Calculated properties

Crystal & Case & Functional & Remark & Largest Hirshfeld-projected spin on any one atom, an N atom, charge state +3 [μ_B] \\
\hline
V_O with NH added, near the amorphous Al$_2$O$_3$/amorphous InGaZnO$_4$ interface & 6.4 Å from interface 1 on the amorphous InGaZnO$_4$ side & HSE06 & one site in one model; the passivant doesn't stay bonded at the defect; its depth differs with its charge & 0.45 \\